Calculated properties

Within RPBE, the tetragonal CuZn5Zr (001) surface in P4/mmm (remark: on (001), C next to Cu, O to Zn and Zr) is found to have a RPBE energy of CO2 fragments coadsorbed on neighboring sites of -0.04 eV.

Within RPBE, the cubic AsBi3Ga4 (110) surface in P-43m (remark: on the Ga2BiAs side of (110), C nearest to Ga, O to Bi and Ga) is found to have a RPBE energy of CO2 fragments coadsorbed on neighboring sites of 1.35 eV.

Within RPBE, the tetragonal Ga2GeTe (102) surface in I-42d (remark: on (102), C nearest to Ga, O to Ga and Ge) is found to have a RPBE energy of CO2 fragments coadsorbed on neighboring sites of 0.76 eV.

the orthorhombic BaCuS3Y (130) surface in Cmcm was studied in RPBE (remark: on (130), C next to Cu, O to Cu, S and Y), where its RPBE energy of CO2 fragments coadsorbed on neighboring sites equals 1.87 eV.

the monoclinic Bi2In5Te (001) surface in Cm was studied in RPBE (remark: on the In side of (001), C nearest to Te, O to In), where its RPBE energy of CO2 fragments coadsorbed on neighboring sites equals 1.25 eV.

Within RPBE, the tetragonal CuHgTe2 (103) surface in I-42d (remark: on (103), C next to Cu, O to Cu and Te) is found to have a RPBE energy of CO2 fragments coadsorbed on neighboring sites of 1.96 eV.

Within RPBE, the rhombohedral CdIn4SSb4 (11-20) surface in R3m (remark: on (11−20), C nearest to In, O to In and Sb) is found to have a RPBE energy of CO2 fragments coadsorbed on neighboring sites of 1.61 eV.

Within RPBE, the trigonal GaSTl (10-10) surface in P31m (remark: on (10−10), C nearest to Tl, O to Ga and Tl) is found to have a RPBE energy of CO2 fragments coadsorbed on neighboring sites of 1.03 eV.

Within RPBE, the (010) surface of AgGe2Te3 in P-1 (remark: on (010), nearest to Ag and Ge) is found to have a RPBE energy of CO2 fragments coadsorbed on neighboring sites of 2.21 eV.

Within RPBE, the hexagonal AuZn4Zr (0001) surface in P6/mmm (remark: on (0001), C next to Au, O to Zn and Zr) is found to have a RPBE energy of CO2 fragments coadsorbed on neighboring sites of 0.32 eV.

the tetragonal LaZn11 (210) surface in I4_1/amd was studied in RPBE (remark: on (210), C next to La, O to La and Zn), where its RPBE energy of CO2 fragments coadsorbed on neighboring sites equals -0.40 eV.

The (01-11) surface of AlGeSb in P-3m1 was studied in RPBE (remark: on (01−11), next to Al), where its RPBE energy of CO2 fragments coadsorbed on neighboring sites equals -1.47 eV.

Within RPBE, the trigonal Ca2Hg7 (0001) surface in P-3m1 (remark: on (0001), C nearest to Hg, O to Ca and Hg) is found to have a RPBE energy of CO2 fragments coadsorbed on neighboring sites of 1.91 eV.

Within RPBE, the (001) surface of La2AlGe in Amm2 (remark: on the first side of (001), next to Al and La) is found to have a RPBE energy of CO2 fragments coadsorbed on neighboring sites of -2.30 eV.

the D019 Co3Pt (0001) surface was studied in RPBE (remark: on (0001), C next to Co, O to Co and Pt), where its RPBE energy of CO2 fragments coadsorbed on neighboring sites equals 0.43 eV.